{"formula": "CsCoMn2O6", "sg": "C2/m", "case": "temperature: 300", "xc": "Boltzmann equation in r2SCAN+U", "mean fractional phonon linewidth ⟨Γ/ω⟩ at room temperature from r²SCAN+U [%]": 0.7, "κC/(κP + κC) at room temperature (r2SCAN+U phonon BTE) [%]": 0.91}
{"formula": "Co2V2O7", "sg": "P-1", "case": "temperature: 300", "xc": "Boltzmann equation in r2SCAN+U", "mean fractional phonon linewidth ⟨Γ/ω⟩ at room temperature from r²SCAN+U [%]": 9.1}